crystal; case; method; remark; result
an O vacancy with added NH near the interface of Al2SiO5 on GaN(0001); 0.8 Å into the amorphous Al2SiO5 from interface 1, the Ga face, (0001), of GaN against Al2SiO5; HSE; "one site in one model; a metastable level; this method missed its lab check"; "transition level above valence band of GaN (+2/+1) 1.58 eV; transition level above valence band of GaN (+1/0) 0.72 eV"
interstitial H near the Si3N4/GaN interfaces on both polar faces; in the GaN layer, 2.3 Å from its Ga-polar (0001) boundary with Si3N4 (interface 1), +1 state bonded to 1 N, -1 state to 2 Ga; r²SCAN; "one site in one model; the same calculation in HSE06 missed its lab check"; transition level above valence band of GaN (+1/-1) 2.21 eV